crystal; space group; system; method; remark; length of the most stretched Ti–O bond at 12.5% tensile strain [Å]; length of the most stretched Ti–O bond at 15% tensile strain [Å]; length of the most stretched Ti–O bond at 17.5% tensile strain [Å]; length of the most stretched Ti–O bond at 20% tensile strain [Å]; length of the most stretched Ti–O bond at 22.5% tensile strain [Å]; length of the most stretched Ti–O bond at 25% tensile strain [Å]
SrTiO3; Pm-3m; cubic perovskite structure, in tension along [100], other stresses relaxed; r2SCAN; in r2SCAN the structure is unstable, or nearly so, even before it's strained; 2.197; 2.246; 2.295; 2.344; 2.393; 2.442